Calculated properties

- Sr(NO3)2 in Pa-3: r2SCAN+rVV10 lattice constant a 7.698 Å [experimental value: a = 7.78 Å (293 K)]